Sr4CaO5 in I4/m, La dopant on a Ca site, in the growth that favours it most
functional: r2SCAN with HSE06 band edges
remark: further charges may be stable
formation energy at the VBM for charge state +1: -4.16 eV
formation energy at the VBM for charge state 0: 0.71 eV